(101)-oriented alpha-cristobalite SiO₂ with 4.9 Q3 Si-OH surface sites per nm², band of the bend of CH bonded to two C and Hf (mixed with the C-C stretch of CH bonded to two C and Hf; the highest in wavenumber of 6 such; 4 modes per cell) at the reacting site after the step O-H* + HfCp2Cl2 → O-Hf(C5H5)2Cl* + HCl, cell covering 1.6 square nanometres by PBEsol (remark: not checked against measurements; the product may have lower forms) -> out-of-plane IR intensity per cell 3.3 km/mol
β-phase Si₃N₄ (0001) surface with areal densities of 6.0 NH₂/nm² and 6.0 NH/nm², band of the N-H stretch of weakly hydrogen-bonded NH bonded to two Si (mixed with the antisymmetric N-H stretch of weakly hydrogen-bonded NH2 bonded to Hf and Si; one mode per cell) at the reacting site after the step N-H* + Hf(NMe2)4 → N-Hf(NMe2)3* + HNMe2, cell covering 1.5 square nanometres by PBEsol (remark: not checked against measurements; the product may have lower forms; rough, from few k-points) -> integrated IR absorption intensity per cell, summed over both in-plane polarisations 120 km/mol